Simulation summary

Crystal & Symmetry & Method & Total magnetic moment per atom [μB/atom] \\
\hline
Sr$_{3}$Nb$_{2}$O$_{7}$ & Cmcm, orthorhombic & DFT (r2SCAN) & 0.00 \\
Mg$_{17}$Si$_{12}$ & I-43m, cubic & DFT (r2SCAN) & 0.00 \\